Relaxed structures from a DFT study of interstitial O near the interface of Al2O3 on GaN(0001)

They can include metastable forms and reference structures, such as a clean host or a free molecule. Learned potentials proposed many of the starting structures, and made any amorphous part.

A periodic cell (Al104Ga150H8N150O159, charge -1, net moment 1 μB), relaxed in HSE06:
571
Lattice="11.037 11.47 0 -11.92 11.47 0 -0.3313 -0.3754 23.6772" pbc="T T T"
N -3.622 5.497 0.045
N 0.797 10.09 0.038
N 0.344 21.553 0.044
N 2.524 3.997 0.089
N -0.527 4.784 0.107
N -3.182 13.925 0.124
N 8.295 13.924 0.121
N 2.083 15.477 0.072
N -0.968 16.251 0.132
N -4.061 16.963 0.052
N 0.33 1.683 0.2
N 4.744 6.262 0.159
N -4.516 8.555 0.153
N 6.955 8.551 0.16
N -7.577 9.362 0.186
N 3.898 9.364 0.175
N -5.385 11.641 0.235
N 6.093 11.642 0.242
N -0.106 13.159 0.197
N 4.304 17.736 0.18
N 1.682 7.06 0.251
N -1.433 7.832 0.285
N -2.324 10.892 0.278
N 9.145 10.883 0.296
N 1.237 18.533 0.263
N -1.884 19.298 0.308
Ga -8.939 10.623 0.74
Ga 2.544 10.627 0.739
Ga -6.768 12.95 0.673
Ga 4.713 12.954 0.674
Ga -9.768 13.659 0.707
Ga 1.717 13.668 0.698
Ga -4.571 15.206 0.678
Ga 6.91 15.208 0.674
Ga -1.007 3.014 0.767
Ga 1.216 5.241 0.793
Ga -1.901 6.002 0.79
Ga -4.923 6.751 0.773
Ga 3.48 7.573 0.809
Ga 0.342 8.358 0.827
Ga -5.814 9.826 0.823
Ga 5.658 9.827 0.824
Ga -0.511 11.336 0.794
Ga -3.623 12.196 0.85
Ga -1.446 14.476 0.776
Ga -7.613 15.941 0.75
Ga 3.866 15.938 0.752
Ga 0.783 16.711 0.8
Ga -2.347 17.469 0.809
Ga -5.373 18.217 0.77
Ga 3.036 19.044 0.822
Ga -0.107 19.825 0.841
Ga -0.963 22.804 0.802
Ga -2.791 9.083 0.875
Ga 8.674 9.08 0.895
Ga 7.853 12.201 0.86
N 2.107 2.203 2.678
N -0.98 2.976 2.724
N 4.302 4.493 2.715
N 1.223 5.265 2.74
N -1.867 6.017 2.747
N -4.95 6.79 2.733
N 6.524 6.789 2.734
N -8.944 10.625 2.708
N 2.54 10.625 2.708
N -0.525 11.377 2.737
N 10.948 11.377 2.746
N -6.741 12.915 2.666
N 4.741 12.915 2.669
N 1.67 13.677 2.673
N -1.42 14.445 2.725
N -4.531 15.201 2.678
N 6.952 15.201 2.679
N 3.863 15.963 2.717
N 0.784 16.736 2.744
N 3.435 7.565 2.751
N 0.353 8.333 2.764
N -2.756 9.093 2.8
N 8.716 9.093 2.818
N -5.834 9.857 2.761
N 5.643 9.857 2.764
N -3.635 12.163 2.777
N 7.842 12.165 2.787
N -2.312 17.486 2.76
N 2.992 19.036 2.759
N -0.093 19.803 2.776
Ga -8.494 12.408 3.344
Ga 2.989 12.409 3.342
Ga -6.287 14.688 3.334
Ga 5.197 14.689 3.334
Ga 0.348 1.701 3.364
Ga 2.543 3.979 3.36
Ga -0.54 4.753 3.387
Ga -3.638 5.501 3.358
Ga 4.757 6.275 3.36
Ga 1.67 7.045 3.389
Ga -1.421 7.804 3.383
Ga -4.522 8.571 3.399
Ga 6.948 8.57 3.41
Ga -7.614 9.361 3.37
Ga 3.865 9.358 3.372
Ga 0.796 10.114 3.397
Ga -2.3 10.885 3.391
Ga 9.174 10.887 3.406
Ga -5.417 11.658 3.364
Ga 6.062 11.657 3.372
Ga -0.088 13.17 3.356
Ga -3.198 13.958 3.366
Ga 8.283 13.958 3.376
Ga 2.106 15.45 3.361
Ga -0.979 16.223 3.387
Ga -4.086 16.971 3.362
Ga 4.32 17.747 3.357
Ga 1.228 18.517 3.395
Ga -1.867 19.275 3.395
Ga 0.349 21.586 3.406
N 0.343 1.696 5.323
N 2.534 3.986 5.321
N -0.538 4.75 5.342
N -3.63 5.519 5.312
N 4.754 6.29 5.315
N 1.662 7.044 5.339
N -1.417 7.808 5.334
N -4.513 8.591 5.34
N -7.617 9.362 5.322
N 3.865 9.357 5.325
N 0.785 10.108 5.341
N -2.294 10.884 5.337
N -5.406 11.657 5.313
N 6.073 11.654 5.323
N -8.503 12.412 5.305
N 2.983 12.409 5.304
N -0.094 13.168 5.313
N -3.184 13.947 5.32
N 8.296 13.942 5.336
N -6.284 14.698 5.295
N 5.201 14.698 5.297
N 2.099 15.459 5.32
N -0.978 16.225 5.339
N -4.077 16.99 5.314
N 4.317 17.765 5.312
N 1.221 18.517 5.343
N -1.861 19.282 5.345
N 6.96 8.59 5.354
N 9.18 10.886 5.356
N 0.338 21.581 5.35
Ga 4.306 4.501 5.933
Ga -4.947 6.799 5.947
Ga -3.631 12.156 5.948
Ga -6.74 12.921 5.947
Ga -4.52 15.21 5.949
Ga 3.875 15.975 5.928
Ga -0.092 -0.078 6.001
Ga 2.098 2.207 5.982
Ga -0.972 2.967 5.988
Ga 1.221 5.264 5.991
Ga -1.869 6.026 5.968
Ga 6.524 6.796 5.955
Ga -8.047 7.572 5.951
Ga 3.428 7.568 5.955
Ga 0.343 8.323 5.983
Ga -2.733 9.094 5.966
Ga 8.74 9.095 5.979
Ga -5.845 9.871 5.95
Ga 5.629 9.874 5.969
Ga -8.938 10.635 5.976
Ga 2.544 10.631 5.974
Ga -0.529 11.389 5.982
Ga 7.84 12.155 5.974
Ga 4.744 12.922 5.953
Ga 1.663 13.676 5.97
Ga -1.415 14.439 5.969
Ga 6.963 15.213 5.957
Ga 0.782 16.735 5.986
Ga -2.314 17.497 5.965
Ga -0.099 19.795 5.989
N 2.088 2.212 7.945
N -4.068 3.747 7.908
N 4.301 4.512 7.879
N -1.872 6.024 7.917
N -4.935 6.822 7.889
N 6.535 6.816 7.9
N -8.052 7.584 7.9
N 3.424 7.576 7.904
N 0.345 8.319 7.934
N -2.713 9.097 7.913
N 8.759 9.096 7.928
N -5.847 9.885 7.893
N 5.626 9.889 7.919
N -8.951 10.641 7.924
N 2.535 10.633 7.923
N -0.514 11.383 7.934
N -3.623 12.15 7.896
N 7.84 12.144 7.931
N -6.753 12.925 7.893
N 4.733 12.929 7.901
N 1.658 13.68 7.929
N -1.406 14.434 7.925
N -4.515 15.214 7.898
N 3.876 15.992 7.872
N -2.317 17.496 7.913
N -0.096 19.789 7.942
N -0.079 -0.087 7.959
N -0.961 2.956 7.95
N 1.212 5.268 7.96
N 0.775 16.739 7.956
Ga -2.744 2.46 8.547
Ga -6.705 6.314 8.49
Ga 4.761 6.3 8.497
Ga -4.499 8.624 8.51
Ga 6.972 8.62 8.519
Ga -7.616 9.378 8.534
Ga -5.403 11.676 8.529
Ga -3.185 13.931 8.531
Ga -6.293 14.707 8.505
Ga 5.191 14.711 8.512
Ga 2.133 15.461 8.537
Ga 0.347 1.676 8.649
Ga 2.555 3.991 8.567
Ga -0.573 4.756 8.593
Ga -3.637 5.538 8.563
Ga 1.671 7.062 8.581
Ga -1.414 7.794 8.584
Ga 3.858 9.362 8.55
Ga -10.691 10.09 8.617
Ga 0.789 10.089 8.605
Ga -2.284 10.887 8.559
Ga 9.189 10.884 8.586
Ga 6.058 11.68 8.581
Ga -8.507 12.415 8.591
Ga 2.981 12.407 8.579
Ga -0.097 13.153 8.604
Ga -1.016 16.226 8.572
Ga -4.08 16.998 8.557
Ga 1.237 18.534 8.575
Ga -1.857 19.262 8.582
N -6.687 6.345 10.411
N 4.779 6.313 10.421
N -4.482 8.683 10.439
N 6.984 8.669 10.45
N -6.295 14.721 10.433
N 5.186 14.734 10.442
N -2.742 2.463 10.483
N 2.578 4.001 10.532
N -3.669 5.546 10.523
N -1.411 7.762 10.533
N -7.625 9.404 10.47
N 3.848 9.37 10.492
N -2.255 10.903 10.5
N 9.211 10.89 10.533
N -5.412 11.724 10.462
N 6.018 11.731 10.543
N -8.533 12.422 10.548
N 2.955 12.405 10.533
N -3.178 13.94 10.465
N 2.168 15.465 10.496
N -1.04 16.228 10.544
N -4.104 17 10.517
N -1.852 19.227 10.532
N -0.604 4.752 10.56
N 1.693 7.051 10.553
N -10.678 10.025 10.578
N 0.802 10.037 10.564
N -0.102 13.136 10.586
N 1.265 18.509 10.559
N 0.345 1.641 10.654
Ga -5.838 9.942 11.046
Ga 0.784 16.696 11.002
Ga -4.086 3.734 11.05
Ga 4.37 4.55 11.078
Ga 1.209 5.259 11.066
Ga -4.957 6.896 11.093
Ga 6.513 6.866 11.061
Ga -7.979 7.616 11.076
Ga 3.482 7.577 11.104
Ga -2.695 9.129 11.084
Ga 8.77 9.108 11.092
Ga 5.623 9.916 11.077
Ga -6.753 12.969 11.133
Ga -1.447 14.417 11.134
Ga -4.534 15.188 11.058
Ga 3.943 16.054 11.071
Ga 2.113 2.243 11.249
Ga -1.008 2.942 11.159
Ga -8.945 10.632 11.214
Ga 2.536 10.62 11.206
Ga -3.631 12.153 11.154
Ga 7.832 12.151 11.175
Ga 4.67 13.025 11.205
Ga 1.673 13.698 11.162
Ga -0.103 19.71 11.247
Ga -1.943 6.031 11.284
Ga 0.335 8.255 11.258
Ga -11.991 11.269 11.309
Ga -0.505 11.31 11.254
Ga -2.384 17.495 11.27
H -3.583 12.116 12.694
H 7.871 12.106 12.713
O 6.598 7.349 12.828
O -4.861 7.466 12.843
O 0.654 16.482 12.83
O 1.019 5.189 12.883
O 3.885 7.431 12.901
O -7.558 7.583 12.869
O -2.363 9.031 12.912
O 5.327 9.918 12.895
O -6.128 10.087 12.854
O -7.002 13.208 12.946
O -4.606 14.811 12.874
O 6.864 14.844 12.873
O -7.167 16.141 12.932
O 4.373 16.329 12.904
O -2.847 20.409 12.914
O 4.228 13.565 12.967
O 1.394 13.89 12.996
O 1.836 2.582 13.091
O -1.102 3.033 13.083
O -2.46 6.146 13.123
O 0.226 7.967 13.149
O -0.22 10.849 13.054
O -8.935 10.87 13.093
O 2.592 10.865 13.085
O -1.515 14.487 13.071
O -2.871 17.591 13.133
O -0.219 19.301 13.142
O -0.688 22.149 13.097
Al -3.286 7.736 13.677
Al -3.774 19.123 13.664
Al 0.46 3.722 13.813
Al 5.297 8.299 13.817
Al -6.16 8.491 13.807
Al -6.33 14.669 13.755
Al 5.18 14.86 13.759
Al 0.109 15.019 13.775
Al -2.765 2.902 13.893
Al 4.041 5.984 13.935
Al -7.289 11.055 13.889
Al -3.186 14.38 13.88
Al 3.636 17.621 13.892
Al 0.413 17.841 13.924
Al -0.829 9.354 14.003
Al 4.166 10.782 13.963
Al 0.811 6.527 14.127
Al -1.351 20.644 14.068
Al -10.348 11.08 14.332
Al 1.159 11.301 14.288
Al 2.539 13.907 14.388
Al -9.204 13.891 14.644
O 8.21 12.788 14.734
O 2.023 17.694 14.707
O -0.338 5.171 14.831
O 2.491 6.018 14.791
O 6.961 8.592 14.847
O -3.259 12.82 14.763
Al -2.195 5.74 14.923
O -4.509 8.687 14.863
O -7.211 9.533 14.938
O -0.705 16.741 14.853
Al -2.552 17.205 14.913
O 5.129 6.8 15.039
O 4.231 9.337 15.002
O 5.077 11.911 14.959
O -7.809 14.963 15.029
O 3.727 15.145 14.992
O -6.401 6.952 15.068
O -2.012 7.604 15.097
O -6.372 11.976 15.078
O -0.034 12.396 15.13
O -2.292 19.088 15.098
O 0.406 0.734 15.181
O -2.535 4.013 15.197
O 0.727 9.831 15.199
O 9.42 10.214 15.189
O -1.989 10.301 15.209
O -8.893 12.225 15.239
O 2.607 12.283 15.193
O 6.216 14.428 15.219
O -5.26 14.453 15.239
O -2.942 15.5 15.173
O 0.244 21.021 15.232
O 1.03 14.665 15.294
O 1.234 3.144 15.436
Al 9.683 11.929 15.353
Al -1.75 12.038 15.384
Al 6.567 12.621 15.559
Al -4.873 12.659 15.627
O -4.009 5.916 15.713
O 0.59 7.405 15.726
O -4.354 17.42 15.701
Al 7.942 9.626 15.922
Al -3.458 9.654 15.939
Al 6.498 7.304 16.133
Al -4.958 7.367 16.125
Al -4.039 4.198 16.324
Al -4.445 15.699 16.289
Al 2.067 18.018 16.443
Al 2.37 6.418 16.507
O 7.243 11.082 16.528
Al -7.412 12.325 16.531
Al 4.043 12.306 16.472
Al -0.246 4.857 16.588
Al -7.361 9.216 16.619
O -4.175 11.109 16.57
Al 0.252 13.556 16.598
Al -0.52 16.668 16.645
Al 0.559 1.869 16.668
Al 0.93 8.952 16.713
Al 4.037 9.109 16.703
Al -7.55 15.405 16.749
Al 3.883 15.444 16.728
O -8.801 8.246 16.809
O -1.552 13.031 16.829
O 0.349 18.187 16.778
O -1.199 1.314 16.867
O -1.739 5.79 16.935
Al 0.51 20.366 16.867
Al -1.881 7.575 17.013
O 2.606 8.121 16.962
O -2.135 17.326 16.991
Al -2.342 19.094 17.011
O -3.512 8.301 17.104
O 7.944 8.283 17.086
O -5.74 12.922 17.246
O 5.692 12.877 17.169
O 0.86 5.982 17.257
O -8.101 13.822 17.333
O 3.384 13.845 17.274
O 3.309 5.202 17.443
O 5.33 8.026 17.36
O -6.131 8.101 17.355
O -0.746 8.882 17.416
O 3.965 10.741 17.438
O -5.972 15.97 17.389
O 5.458 15.956 17.394
O 2.758 16.708 17.394
O -1.196 20.359 17.447
O -7.476 10.77 17.488
O -0.276 15.158 17.487
O -0.181 3.403 17.56
O -2.979 3.786 17.789
O -3.389 15.316 17.77
Al -1.891 2.428 18.038
Al -2.402 13.923 18.039
Al -4.763 11.815 18.089
Al 6.702 11.825 18.053
O -10.443 12.799 18.115
O 1.089 12.918 18.11
O 1.518 9.836 18.418
O -9.955 9.773 18.459
Al -2.412 5.326 18.707
Al -2.848 16.842 18.713
O -3.415 12.642 18.77
O 8.036 12.636 18.766
O -1.788 7.125 18.977
Al -8.602 13.785 19.024
Al 2.847 13.789 18.953
O -2.247 18.692 19.045
Al -6.409 7.689 19.054
Al 5.056 7.67 19.076
Al -1.15 9.373 19.064
Al 1.116 11.446 19.137
Al -1.668 20.749 19.131
O 5.896 10.792 19.234
Al -10.403 11.384 19.186
Al -6.027 16.109 19.212
Al 5.441 16.097 19.209
O 2.11 3.652 19.338
Al 4.083 10.653 19.343
O -5.548 10.77 19.264
O -0.615 11.08 19.265
O -1.088 22.452 19.346
Al 0.287 3.41 19.424
Al 2.914 5.31 19.355
O -6.838 6.017 19.402
O 3.745 8.825 19.43
O -2.756 10.121 19.392
O 8.664 10.103 19.383
Al -7.373 10.642 19.373
Al -0.109 14.967 19.356
O 1.718 15.16 19.385
Al 2.483 16.808 19.374
O 1.201 18.109 19.44
O -0.79 4.893 19.525
O 4.651 6.007 19.468
O 1.684 6.647 19.533
O -7.736 8.808 19.461
O -1.357 13.713 19.472
O -1.21 16.441 19.462
O -0.936 2.138 19.559
Al 1.921 8.46 19.601
O -8.533 12.049 19.609
O 2.947 12.07 19.578
O -3.953 5.181 19.716
Al 9.394 11.933 19.694
Al -2.034 12.002 19.695
O -7.103 14.738 19.697
O 4.362 14.733 19.686
O -4.379 16.665 19.72
Al 1.49 19.908 19.663
Al -0.198 6.638 19.796
O -4.986 8.084 19.947
Al -4.331 9.659 19.859
Al 7.088 9.691 19.881
Al -0.662 18.141 19.857
O 6.479 8.098 19.953
O 0.082 8.499 20.05
O -0.347 19.959 20.118
O -10.336 11.153 21.135
O 1.129 11.193 21.119
O 0.538 3.582 21.336
O 3.048 5.098 21.303
O -7.496 10.616 21.337
O 3.967 10.632 21.32
O 0.094 15.1 21.307
O 2.6 16.626 21.308
O 2.021 8.668 21.444
O -2.58 12.113 21.421
O 8.848 12.078 21.43
O -5.188 13.554 21.365
O 6.28 13.556 21.368
O -9.446 8.627 21.484
O -8.522 13.737 21.541
O -6.109 16.236 21.549
O 5.353 16.242 21.54
O -2.53 3.847 21.599
Al -3.882 5.122 21.648
O -0.688 6.321 21.556
O -4.217 9.744 21.632
O 2.957 13.748 21.558
Al -6.679 14.411 21.571
Al 4.788 14.407 21.557
O -2.96 15.32 21.597
O -1.156 17.778 21.585
O -3.454 6.914 21.731
O 7.215 9.755 21.651
Al -8.765 11.907 21.669
Al 2.707 11.923 21.669
Al -4.32 16.596 21.661
O -3.917 18.386 21.743
O -6.644 7.636 21.758
O 4.813 7.642 21.752
O -1.432 9.267 21.764
Al 0.476 9.599 21.754
Al 1.796 15.117 21.847
O -1.914 20.72 21.767
Al 0.022 21.045 21.769
Al 2.233 3.624 21.878
Al -0.876 4.516 21.878
Al -4.843 8.062 21.89
Al 6.613 8.065 21.896
Al -3.576 13.604 21.918
Al 7.896 13.595 21.907
Al -1.314 15.978 21.924
Al 4.47 5.889 21.962
Al -7.818 8.993 22.002
Al 3.644 9.008 21.987
Al 4.035 17.366 21.998
Al -1.841 7.525 22.132
Al -2.701 10.475 22.133
Al 8.743 10.463 22.154
Al -2.311 18.99 22.16
H -0.022 1.291 22.858
H 1.34 6.712 22.91
H -5.682 11.237 22.894
H 5.799 11.238 22.9
H -0.461 12.765 22.856
H 0.905 18.189 22.922
N -8.835 11.978 23.653
N 2.646 11.982 23.654
N -6.667 14.332 23.658
N 4.813 14.336 23.662
